Simulation summary

Task: estimate the r2SCAN result for rhombohedral V<sub>3</sub>Cr<sub>4</sub> (space group R-3).
Answer: DOS within ~0.4 eV of E<sub>F</sub> 0.855 states/eV per atom